Calculated properties

| Compound | Symmetry | Method | Remark | Magnetic moment [μB per atom] |
|---|---|---|---|---|
| La3 Ru1 Tl1 | P63/m | r2SCAN | - | 0.00 |
| Cr1 Si1 Zr1 | Pnma | r2SCAN | - | 0.00 |
| Cu2 Hg1 S4 Si1 | I-42m | r²SCAN+rVV10 | - | 0.00 |
| Nd1 Rb1 Te2 | R-3m | r²SCAN+rVV10 | 4f moments left out | 0.00 |
| Al1 Fe14 Si1 | P4/mmm | r2SCAN | - | 2.29 |
| Sr2CuSn3 | Fmmm | r2SCAN | - | 0.00 |
| FeCo3Ni3 | R3 | r2SCAN | - | 1.46 |
| Ca12RuV7O32 | P1 | PBE0 | the magnetic order is undecided | 0.02 |
| Bi1 Sc1 Te3 | R3m | r²SCAN+rVV10 | - | 0.00 |
| Ba8Sr23IrO32 | Pmmm | PBE0 | the magnetic order is undecided | 0.05 |
| ordered Hg0.4Cd0.6Te0.2Se0.8 | Imm2 | r²SCAN+rVV10 | - | 0.00 |
| Ir1 Ti1 Zn2 | Pmmn | r2SCAN | - | 0.00 |
| Cr1 Ge3 Lu8 O20 | P1 | r2SCAN | the magnetic order is undecided | 0.06 |
| gamma-eucryptite (LiAlSiO4) | - | r2SCAN | - | 0.00 |
| Co1 Ga2 O4 | Fd-3m | r2SCAN | - | 0.00 |
| Fe1 Ge3 Ni12 | Im-3m | r2SCAN | - | 0.43 |
| Sc7Pt2S2 | C2/m | r2SCAN | - | 0.00 |
| RbBiZnTe3 | Cmcm | HSE06+D3 | - | 0.00 |
| Hf6Rh7Al16 | Fm-3m | PBEsol | - | 0.00 |
| Ba2ScMoO6 | I4/mmm | r²SCAN+U | - | 0.00 |
| Co4 Ga1 Ge3 | R3 | r2SCAN | - | 0.38 |
| BaY2O4 | Pnma | HSE06 | - | 0.00 |
| Al1 Ni3 O6 | R3 | r2SCAN | the magnetic order is undecided | 0.30 |
| Ag1 Ga3 Y2 | P3m1 | r2SCAN | - | 0.00 |
| ordered Cd0.5Zn0.5O | I-42d | r2SCAN | - | 0.00 |
| kalsilite (KAlSiO4) | P63 | r2SCAN | - | 0.00 |
| ZrMnAl | Amm2 | r2SCAN | the magnetic order is undecided | 0.38 |
| Ga3 N3 O1 Zn1 | P1 | HSE06 | - | 0.00 |
| AuInI4 | C2/c | r²SCAN+rVV10 | - | 0.00 |
| Mo4 Nb2 W3 | I4/mmm | r2SCAN | - | 0.00 |
| O48 Sc7 W12 Zr1 | P1 | r2SCAN | - | 0.00 |
| K2 Mo3 O12 Zn2 | P21/c | r²SCAN+U | - | 0.00 |